formula  symmetry  case  lab value  theory  remark  result
monoclinic ordered Mg0.5Zn0.25Hg0.25Se  #8  +1% uniaxial strain along [100]  -  DFT-r2SCAN  -  calculated smallest direct gap 1.467 eV
monoclinic Ga1 Sb4 Sc3 Se4 Te8  #6  -  -  r²SCAN0  doubtful  calculated smallest direct gap 0.915 eV
MgSnAs2O8  C2/m  on the lattice of MgSnP2O8  -  DFT-HSE06  -  calculated smallest direct gap 3.923 eV
GeSi7  R-3m  -  -  vdW-DF2  -  calculated smallest direct gap 1.141 eV
C4H12F4O2Se2Sn2  P-1  +1.2% uniaxial strain along [100]  -  ωB97X  -  calculated smallest direct gap 9.608 eV
tetragonal zinc titanium selenide (Zn2TiSe4)  #121  -  -  DFT-HSE06  -  calculated smallest direct gap 2.425 eV
monoclinic C8H6Se2  #14  at 2 GPa  -  HSE06+D3  -  calculated smallest direct gap 3.294 eV; harmonic mean of the directional hole effective masses 1.900 m_e
triclinic C11H7AuIN  #2  at 8 GPa  -  DFT (LDA)  -  calculated smallest direct gap 1.817 eV
orthorhombic ordered Sc0.25Ga0.25Al0.5N  #65  at 6 GPa  -  DFT-HSE06  -  calculated smallest direct gap 3.599 eV
Yb2O2S  P-3m1  at 3 GPa  -  DFT-HSE06  4f levels left out  calculated smallest direct gap 4.304 eV; harmonic mean of the directional hole effective masses 0.814 m_e; VRH shear modulus G 83.07 GPa; Young's modulus (Voigt–Reuss–Hill average) 211.0 GPa; elastic tensor component C11 258.9 GPa; elastic tensor component C12 116.3 GPa
BaF2  P4/nmm  -  BaF2 (fluorite, Fm-3m): smallest direct gap = 11.0 eV (single crystal, Γ15-Γ1 interband transition, above exciton peak, reflection spectra)  DFT-HSE06  -  calculated smallest direct gap 8.479 eV
cyclohexasulfur (sulfur)  -  -0.75% biaxial strain in the (11-20) plane  -  GW (G0W0@PBEsol)  -  calculated smallest direct gap 3.877 eV; 50th-percentile optical transition energy 7.865 eV
monoclinic Ba2Si3O8 (dibarium trisilicate)  #12  -  -  DFT-HSE06  -  calculated smallest direct gap 5.223 eV
trigonal Cd2 S5 Te1 Zn4  #143  -4.5% biaxial strain in the (0001) plane  -  DFT (LDA)  -  calculated smallest direct gap 1.193 eV
tetragonal ordered Sn0.125Si0.875  #121  on the lattice of GeSi7  -  DFT (LDA)  -  calculated smallest direct gap 0.404 eV
orthorhombic rubidium copper calcium sulfide (RbCuCaS2)  #67  -  -  DFT-HSE06  -  calculated smallest direct gap 3.592 eV